Simulation summary

gas-phase insertion MoH2Cp2 + SiF2 → MoH(SiHF2)Cp2 by ωB97M-V//ωB97X-D3(BJ) (remark: this method missed its lab check on activation energies; part of the path wasn't followed, so the barrier may be higher) => 298 K enthalpy of the transition structure on the singlet PES relative to infinitely separated reactants 30.8 kJ/mol
HfSiO4 in I41/amd, Si on Hf's site, in its lowest form at each charge by HSE (remark: not checked against measurements) => lowest eigenvalue of the elastic dipole tensor in charge state 0 (positive for lattice expansion) -19.2 eV, median of the three elastic dipole tensor eigenvalues for the defect with charge 0 (positive when the crystal tends to expand) -15.1 eV, largest principal value of the elastic dipole tensor in charge state 0 (positive for lattice expansion) 3.2 eV
gas-phase reaction HfCpCl3 + Si(NH2)4 → Hf(NH2)Cl3 + Si(NH2)3(cyclo[CHCHCHCHCH]), second reactant: a molecular model of an amino group; surface modeled: silicon nitride by ωB97M-V//ωB97X-D3(BJ) (remark: another of the model's groups binds in the highest saddle, which may lie too low) => ratio of the Eckart tunneling-corrected to the uncorrected rate constant for the highest TS at 100 °C 1, ratio of the Eckart tunneling-corrected to the uncorrected rate constant for the highest TS at 200 °C 1, ratio of the Eckart tunneling-corrected to the uncorrected rate constant for the highest TS at 300 °C 1, ratio of the Eckart tunneling-corrected to the uncorrected rate constant for the highest TS at 400 °C 1
InGaZnO4 in P2/m, vacancy of O, with its cations ordered, on the O site with 3 In + 1 Zn neighbours at a mean 2.12 Å, net spin 0 μB at charge +2 and 1 μB at charge +1, in a metastable form at charge +2 by HISS (remark: one charge is never the lowest (negative U)) => generalized coordinate change ΔQ, charge states +2/+1 4.13 amu^½ Å, maximum atomic displacement between charge states +2 and +1 0.22 Å
HfO2 in Pca21, F on O's site next to N on O's site, charge +2, at a 3-fold site of O, C1 symmetry by HSE06 at r2SCAN's lattice => length of the defect's N-O bond 1.520 Å, mean F–Hf distance (defect F to 2 Hf neighbours) 2.198 Å
pair of neutral Cu and Ga atoms in vacuum, lowest state found, impact parameter b = 0, vs. Ecm by scalar-relativistic LDA (remark: not checked against measurements) => closest-approach distance at 1 eV 1.657 Å, closest-approach distance at 3 eV 1.579 Å, closest-approach distance at 10 eV 1.423 Å, closest-approach distance at 30 eV 1.225 Å, closest-approach distance at 100 eV 0.992 Å, closest-approach distance at 300 eV 0.777 Å
O-deficient site (V_O) with 2 H added, close to the a-SiO2/a-InGaZnO4 interface, d_int = 1.6 Å (in a-SiO2, from interface #1) by r²SCAN (remark: one site in one model; the passivant doesn't stay bonded at the defect; binding against interstitial H probably comes from the glass's unlike sites, not an attraction; includes a wider rearrangement of the stack; its depth differs with its charge; not checked against measurements) => binding energy, positive = bound, referenced to 2 separate H interstitial atoms 4.1 Å into the amorphous SiO2, at EF = E_mid(a-InGaZnO4) 1.26 eV
RuAl in Pm-3m, self-supporting film (orientation (111), thickness 0.78 nm), 9 atomic planes thick, aluminum outermost on each side by RPBE on rescaled r2SCAN geometries (remark: this method missed its lab check on elements' work functions) => work function Φ 4.40 eV
a rearranged form of bare β-Si3N4(0001), after replacing 5.3 N per nm² by 3 F each, 1.50 nm² cell by r2SCAN+rVV10 (remark: a rebuilt layer, which a real surface needn't reach; from a provisional projection) => mean Si–N back-bond ICOHP on the unmodified surface (bonds that stay intact, surface Si later lifted and bonded to 3 added F) -9.37 eV, bond-averaged ICOHP after modification between a lifted surface Si bound to 3 added F and the N neighbours to which it is still back-bonded -7.96 eV
clean TiN(100) slab, surface N atom (bonded to H and 5 Ti; level with the adsorbate-free surface's top heavy atom) beside reacted HCOOH (split into CHO2 (on Ti) and H (on N)), 0.86 nm⁻² coverage by r2SCAN on r2SCAN+rVV10 geometries (remark: other products may be lower) => ground-state partial charge on N from Bader analysis -1.71 e, QTAIM charge of N in the presence of the core hole, including the hole's charge -1.48 e
4H-SiC(0001) with 1 ML of OH (one atop each surface Si), bis(ethylcyclopentadienyl)ruthenium adsorbed, 0.98 nm² supercell, gas pressure 10 Pa by transition-state theory on r2SCAN+rVV10 (remark: not checked against measurements; on the hexagonally stacked one of this polytype's two terraces) => log10 θeq of the intact molecule at 250 °C, neglecting reactions -6.8
(Sc, F)-codoped Pbcn HfO2 with 12.5% of the cations replaced by Sc and 6.25% of the anions by F, fully relaxed, single Hf28Sc4O60F4 SQS by HSE06 on r2SCAN+rVV10 geometries (remark: not checked against measurements) => energy referenced to the polar Pca21 structure 0.8 meV per formula unit
aqueous cleavage of the Si-O bond of Si(OH)-O at a corner of the cube Si8O12, whose other corners bear H (a cluster model of SiO2) by water, 3 additional explicit water molecules, pure water, associative mechanism by LC-ωPBE-D3(BJ)/SMD//B3LYP-D4 (remark: this method missed its lab check) => effective activation Gibbs energy at 25 °C (maximum rise above the lowest preceding minimum, reactants included) 96.0 kJ/mol, log10 of the per-bond transition state theory rate in s⁻¹ at 25 °C in pure H2O -4.0
NiAl (110), bare, reaction aniline → NHPh* + H* (by N-H scission), 0.92 nm² of surface per supercell by optB88-vdW//r2SCAN+rVV10 (remark: r2SCAN+rVV10 missed its lab check on barriers) => activation barrier from the adsorbed state 1.07 eV, ETS − E(separated reactants) -0.01 eV
a-In-Ga-O (cation ratio In:Ga = 1:1), O atom (bonded to 1 In and 2 Ga at 1.86 to 2.20 Å), defect-free quenched configuration #4 by r²SCAN (remark: such values missed their lab check; a learned potential made the glass) => ¹⁷O NMR quadrupolar coupling parameter C_Q 5.78 MHz, EFG asymmetry parameter η 0.49
LaCl3(10-10) surface, reaction La(CH3)* + Cl* + CH4(g) → La(CH3)2* + HCl(g) at a top La atom (originally bonded to 8 Cl), periodic surface cell, 1.96 nm² in area by r2SCAN+rVV10 (remark: not checked against measurements) => ΔE of ligand uptake 3.04 eV
amorphous phase of In-Ga-Zn-O with 2:1:1 cation stoichiometry, O atom (bonded to 2 In, 1 Ga and 1 Zn; 3.39 Å from the defect) at interstitial H (charge -1; as H on metal; nearest metals Zn at 1.6 Å, In at 1.8 Å, In at 3.2 Å, In at 3.4 Å and Ga at 3.5 Å) by r²SCAN (remark: not checked against measurements; a learned potential made the glass; usually not the lowest form at this charge; includes a lasting rearrangement of the glass; without the cell's charged background, about 0.2 eV higher per unit of positive charge; with the core hole its sign may differ) => initial-state ΔBE(O 1s) vs. the O mean in the defect-free film -0.06 eV, initial-state O 1s core-level binding energy shift relative to the same atom in the defect-free structure -0.09 eV
P4mm polymorph of BaTiO3 in the bulk, at -1% biaxial strain in its (001) plane by r2SCAN+rVV10 (remark: not checked against measurements) => spontaneous polarization normal to (001) 39.5 μC/cm²
gas-phase dissociative electron attachment e⁻ + ZnMe(CF3) → ZnMe⁻ + CF3 by ωB97M-V//ωB97X-D3(BJ) (remark: not checked against measurements) => minimum energy thermochemically required for the reaction at 0 K 2.48 eV
SiCl4 on bare tetragonal rutile TiO2(110), intact molecule, surface coverage 0.87 nm^-2 by r2SCAN+rVV10 (remark: at best metastable, as a reacted form is lower in r2SCAN+rVV10) => surface deformation energy 0.03 eV, energy cost of distorting the adsorbate from its free geometry to its adsorbed geometry 0.02 eV, interaction energy of the deformed adsorbate and surface -0.78 eV, non-local van der Waals contribution to the adsorption energy -0.42 eV, ΔZPE_ads 0.02 eV, maximum adsorbate vibrational wavenumber (harmonic approximation) 636 cm-1
pair of neutral Pt and Bi atoms in vacuum, lowest-energy state found, classical scattering from the repulsive branch, as a function of c.m. collision energy by scalar-relativistic PBE0 (remark: not checked against measurements) => σMT(E = 100 eV) 6.14 Å², σMT(E = 300 eV) 4.13 Å², σMT(E = 1000 eV) 2.44 Å², σMT(E = 3000 eV) 1.41 Å²
reaction C2H5* + O* → C2H4* + OH* on the Ir(211) surface by optB88-vdW//rev-vdW-DF2 (remark: not checked against measurements) => reaction energy E_rxn, non-interacting separate adsorbates -0.41 eV
gaseous CF3CN⁺, doublet, cation of: trifluoroacetonitrile by ωB97X-D3(BJ) => least positive Hirshfeld spin population of any carbon atom 0.01, highest Hirshfeld spin population among the carbon atoms 0.36, Hirshfeld spin population on the N atom 0.60
α-PbO2-type (TiO2)_8 cell with Al occupying 1 and Sb occupying 1 of the Ti positions, minimum-energy configuration among those examined, at zero applied stress by DFT-LDA (remark: the same calculation in r2SCAN+rVV10 missed its lab check; these methods wrongly put other TiO2 phases below rutile; the α-PbO2-type cell's phonons weren't tested) => relative energy (rutile = 0) -12.7 meV per formula unit